DFT results

crystal	space group	case	theory	result
C₈H₁₄O₄	P1	at 0.5 GPa	HSE06+D3(BJ)	calculated lowest direct bandgap 6.892 eV; hole conductivity effective mass (directional harmonic mean) 2.764 m_0
GeLi₂O₄Zn	I-42m	-	DFT (PBEsol)	calculated lowest direct bandgap 3.003 eV